r2SCAN gives Sr2Pb2HoCu3O8 in No. 123 a m_e* in the ab plane of 0.70 m_e and a c-axis electron effective mass of 3.1 m_e.
r2SCAN gives Cr3N in No. 20 a maximum spin moment within an atomic sphere of 2.34 μB and an altermagnetic stabilisation energy, min E_other − min E_AM of -156 meV per magnetic atom.
r2SCAN+rVV10 predicts that Cs2Rb2CdP2 in No. 166 has a ΔE_f of -0.45 eV per atom.
r2SCAN predicts that La2Pt3AuAs4 in No. 115 has a per-atom electron population of the occupied Au(5d) states of 9.4, a gold 5d band centre (filled states only, Fermi level at zero) of -5.29 eV, a per-atom electron population of the occupied As(4s) states of 1.6, an arsenic 4s band centre (filled states only, Fermi level at zero) of -11.80 eV, a per-atom electron population of the occupied As(4p) states of 3.5 and an arsenic 4p band centre (filled states only, Fermi level at zero) of -4.45 eV.
r2SCAN+rVV10 predicts that KSrAs in No. 62 has a closest Sr–As contact distance of 3.10 Å and a closest K–As contact distance of 3.38 Å.
r2SCAN gives infinite-layer BaCuO2 a Pugh's ratio B/G of 1.78, a longitudinal speed of sound of 5.53 km s⁻¹, a transverse wave speed c_T of 3.13 km s⁻¹, a Debye sound velocity v_D of 3.49 km s⁻¹, a Debye temperature of 420 K and a minimum lattice thermal conductivity of 1.1 W/m-K.
r2SCAN+rVV10 gives AgAuSn2Te4 in No. 10 a density of states at the Fermi level of 0.32 per eV per atom.
r2SCAN+U+rVV10 predicts that Cu2AuCl6 in No. 15 has an absolute local spin moment on Cu including SOC of 0.32 μB and a total spin moment (SOC included) of 1.00 μB per formula unit.
r2SCAN shifted to the HSE06 gap predicts that Sr2GaTaO6 in Fm-3m has a long-wavelength refractive index of 1.99, a high-frequency dielectric constant ε_∞ of 3.95, an index of refraction at 589 nm of 2.02, an Abbe number (ν_d) of 41, a lowest photon energy with direct absorption coefficient α_dir ≥ 1 μm⁻¹ of 5.80 eV and a calculated E_onset − E_g of 0.21 eV.
r2SCAN+rVV10 predicts that LaInBi2 in No. 123 has an average Bader charge of La of 1.34 e, an average Bader charge of In of 0.14 e and an average Bader charge of Bi of -0.74 e.
r2SCAN+rVV10 gives Tl3CeAc2Te6 in No. 12 an on-site magnetic moment m_Ce of 1.05 μB.
r2SCAN predicts that La3NiIn5 in P-62m has an interband ε_2 at 0.5 eV of 34, an interband ε_2 at 0.75 eV of 31, an interband ε_2 at 1 eV of 40, an interband ε_2 at 1.25 eV of 33, an interband ε_2 at 1.5 eV of 29 and an interband ε_2 at 2 eV of 26.